Formula	Space group	Case	Functional	Remark	Result
NbPd	P4/nmm	-	HSE	-	DOS within ~0.2 eV of EF 0.583 states/eV per atom; mean Fermi velocity ⟨vF⟩ 4.449 10⁵ m/s; G_VRH 38.48 GPa; Young's modulus (Voigt–Reuss–Hill average) 108.6 GPa; c11 236.5 GPa; c12 234.0 GPa
PuGe3	Pm-3m	-	LDA	not the ground state	DOS within ~0.2 eV of EF 1.656 states/eV per atom; mean Fermi velocity ⟨vF⟩ 2.083 10⁵ m/s; near-EF spin polarization 60.35 %; maximum site-projected spin moment 4.423 μB
BaLaPd2P2	P-3m1	-3.6% biaxial strain in the (0001) plane, other dimensions held	SG4	-	DOS within ~0.2 eV of EF 0.274 states/eV per atom; elastic strain energy 51.06 meV atom⁻¹; direction-averaged in-plane stress σip (positive for tension) -11.23 GPa
W2N3	P63/mmc	+2.4% uniaxial strain along [0001]	LDA	-	DOS within ~0.2 eV of EF 0.425 states/eV per atom
V2Pd3Au3	Fmmm	-	r2SCAN+rVV10	-	DOS within ~0.2 eV of EF 0.568 states/eV per atom; near-EF spin polarization 86.35 %; maximum site-projected spin moment 2.393 μB
SrBaZrVO6	F-43m	-	vdW-DF-C09	-	DOS within ~0.2 eV of EF 0.326 states/eV per atom; near-EF spin polarization 90.50 %; maximum site-projected spin moment 0.881 μB
TaNiAgAl	F-43m	-	vdW-DF3-opt1	-	DOS within ~0.2 eV of EF 0.596 states/eV per atom; mean Fermi velocity ⟨vF⟩ 3.057 10⁵ m/s
Ru7Al	P-6m2	-	GGA-PBEsol	-	DOS within ~0.2 eV of EF 0.775 states/eV per atom
HfZr3Sb2P2	P3m1	-1% biaxial strain in the (10-10) plane	GGA-PBEsol	-	DOS within ~0.2 eV of EF 0.231 states/eV per atom; elastic strain energy 2.672 meV atom⁻¹; direction-averaged in-plane stress σip (positive for tension) -2.167 GPa
Co3NiCu2	Amm2	-	OFR2	-	DOS within ~0.2 eV of EF 0.971 states/eV per atom; near-EF spin polarization -68.59 %; maximum site-projected spin moment 1.760 μB
2H-TaSe2	P63/mmc	-	MS-PBEl	-	DOS within ~0.2 eV of EF 0.784 states/eV per atom
SrCuO2	Cmmm	-	HLE17	-	DOS within ~0.2 eV of EF 0.444 states/eV per atom
Mn3Co2PtNi2	Fmmm	-	HSE	doubtful: the cell isn't fully relaxed	DOS within ~0.2 eV of EF 0.290 states/eV per atom; near-EF spin polarization -28.72 %; maximum site-projected spin moment 4.124 μB
BaNbF6	Fm-3m	on the lattice of SrNbF6	rSCAN	doubtful: the average over energy may be far from the value at the Fermi level itself, and can even change the other way	DOS within ~0.2 eV of EF 1.691 states/eV per atom
Ti2NbB4	Immm	-	GGA-PBEsol	-	DOS within ~0.2 eV of EF 0.310 states/eV per atom
IrCo8	I4/mmm	-	HSE	doubtful: the cell isn't fully relaxed	DOS within ~0.2 eV of EF 0.253 states/eV per atom; near-EF spin polarization -26.55 %; maximum site-projected spin moment 2.211 μB
Rh2Pd3	R-3m	at 4 GPa	BEEF-vdW	-	DOS within ~0.2 eV of EF 1.862 states/eV per atom
ordered AuCd0.5Zn0.5	P4/mmm	started as Cmmm	LDA (VWN)	-	DOS within ~0.2 eV of EF 0.237 states/eV per atom
RuCu3Ga5	I-4m2	-	r²SCAN	-	DOS within ~0.2 eV of EF 0.421 states/eV per atom
Zr2Ti2Zn	Cmmm	-	LDA	-	DOS within ~0.2 eV of EF 1.277 states/eV per atom
Mn3FePd4	P2/m	+1% biaxial strain in the (001) plane, other dimensions held	r²SCAN	-	DOS within ~0.2 eV of EF 0.495 states/eV per atom; near-EF spin polarization -52.97 %; maximum site-projected spin moment 4.082 μB
Nb2RuPd3Si4	P-4m2	at 15 GPa	LDA (VWN)	-	DOS within ~0.2 eV of EF 0.523 states/eV per atom
LaZn3Al	I4mm	+1.6% uniaxial strain along [110]	HLE17	-	DOS within ~0.2 eV of EF 0.672 states/eV per atom
Hf2HgC	Cmcm	-	r²SCAN	-	DOS within ~0.2 eV of EF 0.263 states/eV per atom